At the r2SCAN meta-GGA level, an O atom (bonded to 3 Ga; 2.84 Å from the defect) at interstitial H (charge -1; as a hydroxyl; nearest metals Ga at 2.2 Å, Ga at 2.7 Å, Ga at 3.0 Å, Ga at 3.2 Å and Ga at 3.3 Å) in amorphous Ga2O3 (remark: not checked against measurements; a learned potential made the glass; metals trap two of the electrons, and in HSE06 such forms are almost never as stable as charge +1; includes a lasting rearrangement of the glass; without the cell's charged background, about 0.2 eV higher per unit of positive charge; with the core hole its sign may differ) shows an initial-state O 1s binding-energy shift (relative to its element's mean in the defect-free film) of -0.27 eV and an initial-state O 1s binding-energy shift (relative to the same atom without the defect) of 0.02 eV.

At the RPBE//rev-vdW-DF2 level, O adatom layer on the (211) face of iridium (slab cell with a surface area of 1.09 nm²) (remark: the surface itself rearranges; a forced packing, past saturation) shows a mean formation energy per adsorbate (20.1 per nm², against O2(g)) of -0.59 eV.

At the r²SCAN on HSE06 geometries level, a carbon interstitial defect in wurtzite AlN (P63mc) (spin-1/2 defect with charge +3 in a roughly C_3v configuration) (remark: this charge is never the stable one; a lower, rearranged state exists) shows a net spin on all the Al atoms of 0.11 electrons, a net spin on all the C atoms of 0.52 electrons and a net spin on all the N atoms of 0.38 electrons.

At the LAK on r²SCAN geometries level, an O atom (bonded to 3 In and 1 Ga; 3.03 Å from the defect) at an O vacancy (charge 0; the missing O was bonded to 2 In and 1 Ga; nearest metals Ga at 1.6 Å, In at 1.7 Å, In at 2.2 Å, Zn at 3.8 Å and In at 3.9 Å) in non-crystalline In–Ga–Zn oxide with [In]:[Ga]:[Zn] = 2:1:1 (remark: such values missed their lab check; a learned potential made the glass) shows a quadrupole coupling C_Q of ¹⁷O of -3.33 MHz.

According to harmonic transition-state theory on rev-vdW-DF2, the reaction Ti(N(CH3)2)* + H* → Ti* + HN(CH3)2* on Al-terminated γ-TiAl(110) (remark: this method missed its lab check on barriers; the saddle is only one stage's, and another may be higher; DFT didn't follow the whole path) has a log10 of the forward rate constant in s⁻¹ (200 °C, per site at unit coverages) of -3.2, a log10 of the forward rate constant in s⁻¹ (300 °C, per site at unit coverages) of -0.3, a log10 of the forward rate constant in s⁻¹ (400 °C, per site at unit coverages) of 1.7 and a log10 of the backward rate constant in s⁻¹ (300 °C, per site at unit coverages) of 9.4.

According to HSE06 on r²SCAN geometries, an In atom (bonded to 6 O; 3.80 Å from the defect) at interstitial H (charge -1; as H on metal; nearest metals In at 1.9 Å, In at 2.0 Å, In at 2.8 Å, In at 3.1 Å and In at 3.4 Å) in non-crystalline In–Ga–Zn oxide with [In]:[Ga]:[Zn] = 2:2:1 (remark: such values missed their lab check, which had only other elements; a learned potential made the glass; usually not the lowest form at this charge) has a quadrupole coupling C_Q of ¹¹⁵In of -189 MHz.

At the ωB97X-D3(BJ) level, gaseous GeH2(OH)2⁻ (doublet, anion of: dihydroxygermane) (remark: the ion is at best metastable) shows a shortest Ge-H distance (center to ligand) of 1.560 Å, a longest Ge-H distance (center to ligand) of 1.577 Å, a Ge-O distance (center to ligand) of 1.925 Å, a H-Ge-H angle of 105 degrees, a smallest H-Ge-O angle of 93 degrees and a largest H-Ge-O angle of 102 degrees.

At the GGA-PBEsol level, wurtzite AlN co-doped with Mg (16.7% of cation sites) and Ti (16.7% of cation sites) ((0001)-oriented film at 0% biaxial strain, single Al32Mg8Ti8N48 special quasirandom structure, monodomain) (remark: not checked against measurements) shows an elastic constant C11 of 309 GPa, an elastic constant C12 of 136 GPa, an elastic constant C13 of 119 GPa, an elastic constant C33 of 235 GPa and an elastic constant C44 of 93 GPa.